Simulation summary

compound & symmetry & case & method & remark & result \\
\hline
zinc metastannate & R-3c, rhombohedral & electrons in the conduction band & r2SCAN with spin–orbit coupling & - & thermoelectric power at 600 K and a carrier density of 1e+18 cm⁻³ -386 μV K⁻¹; thermoelectric power at 600 K and a carrier density of 1e+19 cm⁻³ -198 μV K⁻¹; thermoelectric power at 600 K and a carrier density of 1e+20 cm⁻³ -63 μV K⁻¹ \\
LiAs & P21/c & holes & HSE06 with spin–orbit coupling & - & thermoelectric power at 600 K and a carrier density of 1e+18 cm⁻³ 579 μV K⁻¹; thermoelectric power at 600 K and a carrier density of 1e+19 cm⁻³ 382 μV K⁻¹; thermoelectric power at 600 K and a carrier density of 1e+20 cm⁻³ 191 μV K⁻¹; thermoelectric power at 600 K and a carrier density of 1e+21 cm⁻³ 59 μV K⁻¹ \\
AgInO8S2 & C2/m, monoclinic & holes & HSE06 with spin–orbit coupling & The holes are so heavy that they may hop rather than move in bands, which the calculation assumes & thermoelectric power at 600 K and a carrier density of 1e+18 cm⁻³ 809 μV K⁻¹; thermoelectric power at 600 K and a carrier density of 1e+19 cm⁻³ 610 μV K⁻¹; thermoelectric power at 600 K and a carrier density of 1e+20 cm⁻³ 412 μV K⁻¹; thermoelectric power at 600 K and a carrier density of 1e+21 cm⁻³ 210 μV K⁻¹ \\
BrInTe & P21/c, monoclinic & holes & HSE06 with spin–orbit coupling & - & thermoelectric power at 600 K and a carrier density of 1e+18 cm⁻³ 562 μV K⁻¹; thermoelectric power at 600 K and a carrier density of 1e+19 cm⁻³ 366 μV K⁻¹; thermoelectric power at 600 K and a carrier density of 1e+20 cm⁻³ 186 μV K⁻¹; thermoelectric power at 600 K and a carrier density of 1e+21 cm⁻³ 71 μV K⁻¹ \\